At the r²SCAN level, B2 ScZn (space group Pm-3m) shows an energy cost of the most favourable interchange of two atoms of different species of 2.12 eV.
According to PBEsol, V2Cr2C3 (space group C2/m) has a mean atomic volume of 9.5 A^3/atom.